With GGA-PBEsol, we obtain for Cs1 P1 S1 Se2 [Immm] a frequency of the lowest Γ-point optical mode (negative values denote imaginary frequencies) of 27.43 1/cm.
With r²SCAN, we obtain for Y2O2Se [P-3m1] (remark: without LO-TO splitting) a highest-frequency Γ mode without LO–TO splitting of 465 1/cm.
With GGA-PBEsol, we obtain for Ge6SiC [R3m] (-1% uniaxial strain along [0001]) an electronic density of states near the Fermi level (within about 0.2 eV) of 0.081 states/eV per atom, an energy difference ΔE with respect to the unstrained lattice of 1.097 meV per atom and a longitudinal stress in uniaxial tension (+) or compression (−) of -1.788 GPa.
With GW (G0W0 from r2SCAN), we obtain for Cu3 In3 Se8 Si1 [P-4] a theoretical energy gap of 0.9 eV.
Calculations on S4 Se2 Sn2 Zr1 [P3m1] (P = 2 GPa) with r2SCAN+D3(BJ) yield a cell parameter a of 3.682 Å, a lattice parameter c of 17.30 Å, a D_calc of 5.028 g/cm³, a mean distance to the closest neighbouring atom of 2.587 Å, a shortest bond length from Zr to its first coordination sphere of 2.545 Å and a longest center-to-vertex distance in the Zr coordination polyhedron of 2.677 Å.
With HSE12, we obtain for vanadium(IV) telluride [P63mc] a theoretical energy gap of 0.0 eV.
With M06-HF, we obtain for Bi1 Mg1 P1 Sn1 [I212121] a theoretical direct band gap of 4.239 eV.
Calculations on ordered ZrSe0.5S0.5 [Imma] with GFN1-xTB (tight binding) (remark: doubtful: it relaxed to a cell whose proportions differ from the given one's by over 8%) yield a frequency of the lowest Γ-point optical mode (negative values denote imaginary frequencies) of -83.48 1/cm.
Calculations on ordered SrGe0.5Si0.5N2 [I-4] with GGA-PBEsol yield a formation energy of -1.0 eV/atom.
Calculations on RaP2O6 [P-31m] with r2SCAN+D4 (remark: without LO-TO splitting) yield a highest-frequency Γ mode without LO–TO splitting of 914 1/cm.
With SevenNet-l3i5 (machine-learned potential), we obtain for Ba2CaGaO [P4/mmm] a volume of 30 Å³/atom.
With rVV10, we obtain for Ni1 Pd1 Ti5 V1 [Pmm2] (under biaxial strain of +4.5% in the (100) plane, other dimensions fixed) an electronic density of states near the Fermi level (within about 0.2 eV) of 1.326 states/eV per atom.
With DFT-LDA, we obtain for Ag1 Pt2 Zn1 [Pmmm] a formation energy of -0.2 eV/atom.
With GW (G0W0 from r2SCAN), we obtain for Hg2 S6 Se1 Zn5 [Imm2] a theoretical direct band gap of 1.309 eV.
Calculations on Cd2 O1 Te1 [P3m1] (P = 1 GPa) with r²SCAN yield a frequency of the lowest Γ-point optical mode (negative values denote imaginary frequencies) of 22.39 1/cm.
Calculations on Na2Li2Cd2Se3S [C2] with GGA-PBEsol yield a frequency of the lowest Γ-point optical mode (negative values denote imaginary frequencies) of -32.36 1/cm.
Calculations on B4 In1 P1 Sb4 [I-4] with PET-MAD-S 1.6 (machine-learned potential) yield a volume of 19 Å³/atom.
Calculations on ordered ZnS0.75Se0.25 [P-4m2] (P = 8 GPa) with r²SCAN yield a low-frequency dielectric constant of 8.
With r2SCAN+SOC, we obtain for BeCuGe2As4 [I-42m] an electronic density of states near the Fermi level (within about 0.2 eV) of 0.377 states/eV per atom.
With DFT-LDA, we obtain for Cu2P [Fm-3m] a formation energy of -0.1 eV/atom.
With GGA-PBEsol, we obtain for PtPd2Au [P4/mmm] an electronic density of states near the Fermi level (within about 0.2 eV) of 1.246 states/eV per atom, a ⟨vF⟩ of 3.307 10⁵ m/s, a polycrystalline shear modulus in the Voigt-Reuss-Hill approximation of 54.37 GPa, a polycrystalline Young's modulus (Hill) of 150.5 GPa, a stiffness matrix element C11 of 264.9 GPa and a stiffness matrix element C12 of 179.7 GPa.
Calculations on Fe2 Hf3 Ni1 [P4/mmm] with WC yield a volume of 15 Å³/atom.
With HSEsol, we obtain for Mg1 N1 Y3 [Pm-3m] an electronic density of states near the Fermi level (within about 0.2 eV) of 0.947 states/eV per atom, a polycrystalline shear modulus in the Voigt-Reuss-Hill approximation of 51.12 GPa, a polycrystalline Young's modulus (Hill) of 125.9 GPa, a stiffness matrix element C11 of 129.8 GPa, a stiffness matrix element C12 of 52.20 GPa and a stiffness matrix element C44 of 61.49 GPa.
Calculations on F5 Pd1 Rb2 [P4/mmm] (+1.2% biaxial strain parallel to (100)) with HSE yield an electronic density of states near the Fermi level (within about 0.2 eV) of 0.057 states/eV per atom, an energy difference ΔE with respect to the unstrained lattice of 1.333 meV per atom and a mean in-plane stress σ∥ (positive = tensile) of 0.858 GPa.